Calculated properties

crystal & space group & case & theory & remark & result \\
\hline
tetragonal Cs3IrCl7 & P4/mbm, No. 127 & - & r2SCAN+rVV10 & - & electric field gradient (EFG) Vzz at iridium nuclei -40.7 ×10²¹ V/m²; Ir quadrupolar asymmetry parameter ηQ 0.00; magnitude of the Ir quadrupole coupling constant 802 MHz; highest NQR transition frequency for Ir 401 MHz \\
orthorhombic BaYAuSe3 & Pnma, No. 62 & 197Au Mössbauer resonance & r2SCAN+rVV10 & - & Au Mössbauer ΔEQ 0.78 mm/s; electric field gradient (EFG) Vzz at gold nuclei 7.32 ×10²¹ V/m²; Au quadrupolar asymmetry parameter ηQ 0.18 \\
monoclinic CoPt5 & C2/m, No. 12 & - & r2SCAN + spin-orbit coupling & - & magnetic anisotropy constant K 1.13 MJ/m³; E_MAE 0.63 meV per magnetic atom; magnetocrystalline anisotropy field μ₀H_A 5.6 T; hardness parameter κ 2.36; upper bound on (BH)_max 51 kJ/m³ \\
orthorhombic ordered Hg0.25Cd0.75S & Pmn21, No. 31 & - & r2SCAN+rVV10 & - & electric field gradient (EFG) Vzz at mercury nuclei 0.37 ×10²¹ V/m²; Hg quadrupolar asymmetry parameter ηQ 0.14; magnitude of the Hg quadrupole coupling constant 3.45 MHz; highest NQR transition frequency for Hg 1.73 MHz \\
monoclinic SrNb2O6 & - & native Nb interstitial & r2SCAN with HSE06 band edges & further charges may be stable & ZPL for capture of a valence-band hole (initial charge state +3) 3.25 eV; reorganization energy for hole capture by the q = +3 defect 1.02 eV; average phonon energy for hole capture in charge state +3 66 meV; emission peak energy for radiative hole capture in charge state +3 2.23 eV; spectral width of the emission at T = 300 K (h⁺ capture, initial q = +3) 0.66 eV \\
TiMnFe2 & P4/mmm & - & r2SCAN + spin-orbit coupling & - & μ_orb of Mn (spins ∥ c) 0.007 Bohr magnetons; μ_orb of Fe (spins ∥ c) 0.054 Bohr magnetons; orbital moment per Ti atom (M ∥ a) -0.017 Bohr magnetons; orbital moment per Mn atom (M ∥ a) 0.006 Bohr magnetons; orbital moment per Fe atom (M ∥ a) 0.048 Bohr magnetons \\
triclinic CuPdCl4 & P-1, No. 2 & - & r2SCAN+rVV10 & - & mh* (15° from a*) 1.4 m_0; effective hole mass along a direction tilted 14° from the c axis 4.6 m_0; effective mass of holes at 13° to the ac-plane normal 6.9 m_0 \\
Ga5As3Se3 & Pmm2 & - & r2SCAN+rVV10 & - & Se a-axis RMS displacement at 298 K 0.117 Å; root-mean-square displacement of selenium atoms along b at 298 K 0.097 Å; rms thermal displacement of Se atoms parallel to c at 298 K 0.101 Å \\
monoclinic Ca3P2 & C2/m, No. 12 & - & r2SCAN + spin-orbit coupling & - & Seebeck coefficient α (undoped, direction of maximum σ, T = 900 K) -874 μV K⁻¹; Seebeck coefficient α without doping (second most conductive axis, T = 900 K) 131 μV K⁻¹; intrinsic S at T = 900 K along the principal axis with the smallest σ -547 μV K⁻¹ \\
C28H32Cl2MnN8O2 & P-1 & - & r2SCAN + spin-orbit coupling & - & magnetic anisotropy constant K 0.0035 MJ/m³; E_MAE 0.016 meV per magnetic atom \\
orthorhombic Sr4AsNTe & Cmcm, No. 63 & - & r2SCAN + spin-orbit coupling & The undoped crystal's own electrons and holes change the coefficient by 10 μV/K or more up to 10¹⁹ per cm³ at 900 K, and the second set's often at heavier doping and lower temperature too. Those values hang on the gap, and on giving electrons and holes the same relaxation time. r2SCAN usually makes a gap too narrow. HSE06 gives these bands a gap of 1.13 eV & intrinsic carrier concentration at 300 K 2.7e+13 per cm³ \\
orthorhombic SrAuScSe3 & Cmcm, No. 63 & - & r2SCAN meta-GGA & - & magnitude of the Au quadrupole coupling constant 148 MHz; highest NQR transition frequency for Au 82.9 MHz \\
monoclinic Ca11Al14O32 & C2, No. 5 & valence-band holes & r2SCAN + spin-orbit coupling & The holes are so heavy that they may hop rather than move in bands, which the calculation assumes & max. power factor/τ (T = 900 K) 0.24 ×10¹⁰ W/(m K² s) \\
tetragonal ordered MnGa0.5Al0.5 & P4/mmm, No. 123 & - & r2SCAN + spin-orbit coupling & - & magnetic anisotropy constant K -0.37 MJ/m³; E_MAE -0.065 meV per magnetic atom \\
Ti3AlC2 MAX phase & - & valence-band holes & HSE06 + spin-orbit coupling & - & max. power factor/τ (T = 300 K) 3.0 ×10¹⁰ W/(m K² s); max. power factor/τ (T = 600 K) 6.2 ×10¹⁰ W/(m K² s); max. power factor/τ (T = 900 K) 7.1 ×10¹⁰ W/(m K² s) \\
trigonal MnPt2O6 & P-31m, No. 162 & - & r2SCAN + spin-orbit coupling & - & orbital moment per Mn atom for M ∥ [1 0 −0.06] 0.042 Bohr magnetons \\
orthorhombic In5S5Br & Pmn21, No. 31 & - & r2SCAN + spin-orbit coupling & - & undoped electrical conductivity over relaxation time at 600 K 1.4e-05 ×10¹⁸ per Ω m s \\
orthorhombic ordered W0.5Mo0.5O3 & Amm2, No. 38 & W-on-Mo antisite defect, in the growth that favours it most & r2SCAN with HSE06 band edges & - & formation energy at the VBM for charge state 0 0.03 eV \\
cubic MnRh3 & Pm-3m, No. 221 & - & r2SCAN + spin-orbit coupling & - & magnetic anisotropy constant K 0.16 MJ/m³; E_MAE 0.055 meV per magnetic atom \\
orthorhombic IrZnGe2 & Cmcm, No. 63 & - & r2SCAN meta-GGA & - & electric field gradient (EFG) Vzz at iridium nuclei 9.29 ×10²¹ V/m²; Ir quadrupolar asymmetry parameter ηQ 0.80; magnitude of the Ir quadrupole coupling constant 183 MHz; highest NQR transition frequency for Ir 101 MHz \\
Cu2HgBr6 & C2/c & - & r2SCAN+U+rVV10 & - & magnitude of the Hg quadrupole coupling constant 149 MHz; highest NQR transition frequency for Hg 74.3 MHz \\
tetragonal Pt2MnIn & I4/mmm, No. 139 & - & r2SCAN + spin-orbit coupling & - & magnetic anisotropy constant K -3.25 MJ/m³ \\
rhombohedral SrBi2O3(TeO3) & R3, No. 146 & - & r2SCAN meta-GGA & - & root-mean-square displacement of Sr along one axis at 298 K 0.111 Å; root-mean-square displacement of Bi along one axis at 298 K 0.101 Å; root-mean-square displacement of Te along one axis at 298 K 0.107 Å; root-mean-square displacement of O along one axis at 298 K 0.147 Å \\
orthorhombic CuAu3F9 & C2221, No. 20 & - & r2SCAN shifted to the HSE06 gap & - & 589 nm absorption coefficient due to k-conserving transitions 4.0 per μm \\